DFT results

We ran PBEsol+DMFT at 600 K with no U on the anions, paramagnetic, at long wavelengths on CdFe2(AsO4)2(OH)2 (P21/c) and found that its static electronic refractive index (DFT+DMFT) is 1.873.
When Zn2Cr5P6O24 (P-1) is calculated with r2SCAN+DMFT at 600 K with no U on the anions, paramagnetic, at long wavelengths, the static electronic refractive index (DFT+DMFT) is 1.833.
When RaCo2P2O8 (P-3) is calculated with PBEsol+DMFT at 600 K with no U on the anions, paramagnetic, at long wavelengths, the static electronic refractive index (DFT+DMFT) is 1.656.
We ran r2SCAN+DMFT at 600 K with no U on the anions, paramagnetic, at long wavelengths on K2V3O8 (P4bm) and found that its static electronic refractive index (DFT+DMFT) is 2.04.
We ran PBEsol+DMFT at 600 K with no U on the anions, paramagnetic, at long wavelengths on cobalt(III) phosphate (Cc) and found that its static electronic refractive index (DFT+DMFT) is 1.582.
We ran r2SCAN+DMFT at 600 K with no U on the anions, paramagnetic, at long wavelengths on NiNb2O10Se2 (P-1) and found that its static electronic refractive index (DFT+DMFT) is 2.16.
When CaLa2CoO6 (P21/c) (double counting: following, bands: pbesol, kelvin: 600, wavelength: 633) is calculated with PBEsol+DMFT at 600 K with no U on the anions, paramagnetic, at long wavelengths, the static electronic refractive index (DFT+DMFT) is 2.863.